Q: What does DFT-r2SCAN give for Ba2TiSnO6 (Pmm2) (+1.6% uniaxial strain along [001])?
A: The cell parameter a is 4.055 Å, the unit-cell parameter b is 8.066 Å, the cell length c is 4.187 Å, the density is 6.514 g/cm³, the average nearest-neighbour interatomic distance is 2.140 Å and the shortest Ti nearest-neighbour distance is 1.829 Å.